We ran harmonic transition-state theory on rev-vdW-DF2 on the reaction Al(CH3CH(CH3)O)(C2H5)2* → Al(C2H5)2* + CH3CH(CH3)O* on Al-terminated Al3Ti(110) (remark: this method missed its lab check on barriers; only an estimate, as no saddle converged; a reactant or product has no intact minimum) and found that its log₁₀(k_−1/s⁻¹), reverse step, per site with θ = 1 for each reacting adsorbate, T = 300 °C is 8.5.

We ran harmonic transition-state theory on RPBE//rev-vdW-DF2 on the elementary step SiCl2N(CH3)2* → SiClN(CH3)2* + Cl* at the Ni/Si-terminated (111) surface of NiSi (remark: the surface itself rearranges) and found that its log₁₀(k_−1/s⁻¹), reverse step, per site with θ = 1 for each reacting adsorbate, T = 300 °C is -0.6.

We ran harmonic transition-state theory on RPBE//rev-vdW-DF2 on SiHI3* dissociation to SiHI2* + I* on Si-terminated RhSi(011), a MnP-type structure indexed with b < a < c (remark: no saddle was found on the path) and found that its log₁₀(k_−1/s⁻¹), reverse step, per site with θ = 1 for each reacting adsorbate, T = 300 °C is -0.4 and its base-10 logarithm of the reactive sticking coefficient at 300 °C is -8.5.

We ran harmonic transition-state theory on r²SCAN+rVV10//rev-vdW-DF2 on the reaction RhF6* + H* → RhF5* + HF* on the Al/Rh-terminated RhAl(110) surface (remark: the same calculation in rev-vdW-DF2 missed its lab check on barriers; the surface itself rearranges; only an estimate, as no saddle converged) and found that its log₁₀(k_−1/s⁻¹), reverse step, per site with θ = 1 for each reacting adsorbate, T = 300 °C is -8.9.

When the elementary step SiH2I2* → SiH2I* + I* on the Ni-terminated (100) surface of δ-Ni2Si (axes b < a < c) is calculated with harmonic transition-state theory on rev-vdW-DF2 (remark: this method missed its lab check on barriers; a pose with a barely broken bond is lower; it probably has a faster way to split), the log₁₀(k_−1/s⁻¹), reverse step, per site with θ = 1 for each reacting adsorbate, T = 300 °C is 1.1.

We ran harmonic transition-state theory on RPBE//rev-vdW-DF2 on the reaction SiH2Cl2* → SiHCl2* + H* on Si-terminated CoSi2(111) precovered with 5.4 SiCl per nm² (1.12 nm² surface supercell) and found that its log₁₀(k_−1/s⁻¹), reverse step, per site with θ = 1 for each reacting adsorbate, T = 300 °C is 5.0 and its log10 of the reactive uptake coefficient at 300 °C, excluding site blocking by the layer is -15.2.

When RhCl(PF3)2* + B* → Rh(PF3)2* + BCl* on Rh(211) is calculated with harmonic transition-state theory on RPBE//rev-vdW-DF2 (remark: the barrier may be far too high, as the path may not begin at the reactant's lowest pose; the path may not begin at the reactant's pose), the log₁₀(k_−1/s⁻¹), reverse step, per site with θ = 1 for each reacting adsorbate, T = 300 °C is -2.1.

We ran harmonic transition-state theory on RPBE//rev-vdW-DF2 on the reaction SiI3OCH(CH2N(CH3)2)(CH3)* → SiI2OCH(CH2N(CH3)2)(CH3)* + I* on Si-terminated NiSi2(111) and found that its log₁₀(k_−1/s⁻¹), reverse step, per site with θ = 1 for each reacting adsorbate, T = 300 °C is 2.4 and its base-10 logarithm of the reactive sticking coefficient at 300 °C is -13.8.

We ran harmonic transition-state theory on r²SCAN+rVV10//rev-vdW-DF2 on SiFCH3(a) → SiCH3(a) + F(a) on the Si-terminated (112) face of the tetragonal polymorph of WSi2 (remark: the same calculation in rev-vdW-DF2 missed its lab check on barriers; the surface itself rearranges; a lower minimum than the products' lies just after the saddle) and found that its log₁₀(k_−1/s⁻¹), reverse step, per site with θ = 1 for each reacting adsorbate, T = 300 °C is 2.6.

When the reaction CH2C* → CH2* + C* on Si-terminated HfSi(210) (axes b < c < a) is calculated with harmonic transition-state theory on RPBE//rev-vdW-DF2 (remark: the surface itself rearranges), the log₁₀(k_−1/s⁻¹), reverse step, per site with θ = 1 for each reacting adsorbate, T = 300 °C is 3.4.

We ran harmonic transition-state theory on optB88-vdW//rev-vdW-DF2 on the reaction Ir(C2H5)Cl2* → IrCl2* + C2H5* on Ir(111) (remark: the same calculation in rev-vdW-DF2 missed its lab check on barriers; a bond is so stretched that an adsorbate may be little more than its pieces; only an estimate, as no saddle converged) and found that its log₁₀(k_−1/s⁻¹), reverse step, per site with θ = 1 for each reacting adsorbate, T = 300 °C is 6.3.

When the loss of one H atom from adsorbed SiH4 to the Mo(110) surface, leaving SiH3* and H*, at a silicon precoverage of 10.7 atoms per nm² (1.12 nm² surface supercell) is calculated with harmonic transition-state theory on RPBE//rev-vdW-DF2, the log₁₀(k_−1/s⁻¹), reverse step, per site with θ = 1 for each reacting adsorbate, T = 300 °C is 2.0 and the base-10 logarithm of the reactive sticking coefficient at 300 °C is -5.9.

When the step in which adsorbed AlH2 and adsorbed CoCl2 react to give adsorbed AlH2Cl and adsorbed CoCl on Al/Co-terminated CoAl(110) is calculated with harmonic transition-state theory on optB88-vdW//rev-vdW-DF2 (remark: the same calculation in rev-vdW-DF2 missed its lab check on barriers; the program warned about an electronic state; the saddle is only one stage's, and another may be higher; DFT didn't follow the whole path), the log₁₀(k_−1/s⁻¹), reverse step, per site with θ = 1 for each reacting adsorbate, T = 300 °C is 2.8.

When SiH3F* dissociation to SiH3* + F* at the (0001) surface of ruthenium is calculated with harmonic transition-state theory on RPBE//rev-vdW-DF2 (remark: it probably has a faster way to split; only an estimate, as no saddle converged; a reactant or product has no intact minimum), the log₁₀(k_−1/s⁻¹), reverse step, per site with θ = 1 for each reacting adsorbate, T = 300 °C is 7.8.

We ran harmonic transition-state theory on RPBE//rev-vdW-DF2 on SiH2I2* ⟶ SiHI2* + H* at the Si-terminated (011) facet of PtSi (lattice constants b < a < c) (remark: the barrier may be too low, as DFT didn't follow the whole path) and found that its log₁₀(k_−1/s⁻¹), reverse step, per site with θ = 1 for each reacting adsorbate, T = 300 °C is -3.7 and its base-10 logarithm of the reactive sticking coefficient at 300 °C is -10.6.

When the conversion of NH3* and O* into NH2* and OH* over the silicon-terminated (10-11) facet of hexagonal MoSi2 is calculated with harmonic transition-state theory on RPBE//rev-vdW-DF2, the log₁₀(k_−1/s⁻¹), reverse step, per site with θ = 1 for each reacting adsorbate, T = 300 °C is 10.2.

When the reaction SiH3SiH2SiH2* → SiH2SiH2* + SiH3* on Co/Si-terminated CoSi(100) is calculated with harmonic transition-state theory on RPBE//rev-vdW-DF2, the log₁₀(k_−1/s⁻¹), reverse step, per site with θ = 1 for each reacting adsorbate, T = 300 °C is 9.9.

We ran harmonic transition-state theory on rev-vdW-DF2 on the step in which adsorbed IrF5 and adsorbed AlH3F react to give adsorbed IrHF5 and adsorbed AlH2F on Al/Ir-terminated IrAl(110) (remark: this method missed its lab check on barriers; a bond is so stretched that an adsorbate may be little more than its pieces; only an estimate, as no saddle converged) and found that its log₁₀(k_−1/s⁻¹), reverse step, per site with θ = 1 for each reacting adsorbate, T = 300 °C is 7.7.

When the reaction P2* → 2 P* on Al-terminated θ-CuAl2(001) is calculated with harmonic transition-state theory on RPBE//rev-vdW-DF2, the log₁₀(k_−1/s⁻¹), reverse step, per site with θ = 1 for each reacting adsorbate, T = 300 °C is -0.6.

We ran harmonic transition-state theory on r²SCAN+rVV10//rev-vdW-DF2 on MoO(NH3)Cl4* rearrangement to MoO(HCl)(NH2)Cl3* over Mo/N-terminated β-Mo2N(001) (remark: the same calculation in rev-vdW-DF2 missed its lab check on barriers; may include the slab's own magnetism; a lower minimum than the products' lies just after the saddle) and found that its log10 kb(300 °C) in s⁻¹, backward reaction is 10.8.

We ran harmonic transition-state theory on RPBE//rev-vdW-DF2 on the reaction TiCl4* + SiI3* → TiCl3* + SiClI3* on Si-terminated C49-TiSi2(021) (axes a < c < b) (remark: the surface itself rearranges; close to its periodic image, so may depend on the cell's size; DFT didn't follow the whole path) and found that its log₁₀(k_−1/s⁻¹), reverse step, per site with θ = 1 for each reacting adsorbate, T = 300 °C is 10.4.

When the reaction AlH2(Cp)* → AlH(Cp)* + H* on Al-terminated γ-TiAl(110) is calculated with harmonic transition-state theory on rev-vdW-DF2 (remark: this method missed its lab check on barriers; the saddle has no imaginary mode on a rigid slab; the path may not begin at the reactant's pose), the log₁₀(k_−1/s⁻¹), reverse step, per site with θ = 1 for each reacting adsorbate, T = 300 °C is 8.1 and the base-10 logarithm of the reactive sticking coefficient at 300 °C is 0.0.

When the elementary step AlH2(CH3)* → AlH(CH3)* + H* at the Al/Ni-terminated (110) surface of NiAl is calculated with harmonic transition-state theory on r²SCAN+rVV10//rev-vdW-DF2 (remark: the same calculation in rev-vdW-DF2 missed its lab check on barriers), the log₁₀(k_−1/s⁻¹), reverse step, per site with θ = 1 for each reacting adsorbate, T = 300 °C is 9.5 and the base-10 logarithm of the reactive sticking coefficient at 300 °C is 0.0.

We ran harmonic transition-state theory on r²SCAN+rVV10//rev-vdW-DF2 on the reaction NH3* + F* → NH2* + HF* on Si-terminated IrSi(011) (axes b < a < c) (remark: the same calculation in rev-vdW-DF2 missed its lab check on barriers; a lower minimum than the products' lies just after the saddle; no saddle was found on the path) and found that its log₁₀(k_−1/s⁻¹), reverse step, per site with θ = 1 for each reacting adsorbate, T = 300 °C is 11.8.